DFT results

Al2 N3 Y1 in Cmc2$_1$, no. 36 | DFT (PBEsol) | energy of formation: -1.5 eV per atom
MnP-type CrP (001), 8.8 Å thin film | DFT (PBEsol) (remark: doubtful) | surface energy: 2.7 J/m²
AuIn2 in Fm-3m, (110) surface, 9.2 Å film | DFT-LDA (remark: doubtful) | density of states within about 0.2 eV of the Fermi level: 0.383 states/eV per atom
2H-MoS$_2$ in P6$_3$/mmc, no. 194, neutral Va$_{\mathrm{S}}$, 24-atom host supercell, Mo-rich regime | MACE-MPA-0+D3(BJ) (machine-learned potential) | defect formation energy: 1.6 eV
As4 Ga1 In4 P1 in I-4m2, no. 119 | MACE-MPA-0 (machine-learned potential) | shear modulus (Hill average): 23.68 GPa | Young's modulus (Hill average): 62.37 GPa | elastic constant C11: 94.41 GPa | elastic constant C12: 27.44 GPa | elastic constant C13: 47.88 GPa | elastic constant C33: 75.37 GPa
Mg3 O8 Sn2 Zn1 in Pm, no. 6 | DFT (PBE) | mean distance from Mg to its 6 nearest neighbours: 2.170 Å | mean distance from Zn to its 6 nearest neighbours: 2.215 Å
Co1 Rh1 (100) in Pmmn, no. 59, 6.5 Å thin film | optB88-vdW (remark: doubtful: it includes the strain energy of another functional's geometry) | surface energy: 2.8 J/m²
Cl2 Cs1 I2 K3 in I4/mmm, no. 139 | RPBE+D3(BJ) (remark: doubtful: it includes the strain energy of another functional's geometry) | energy of mixing from K2ClI and Cs2ClI in the P4/mmm structure: 10.80 meV/atom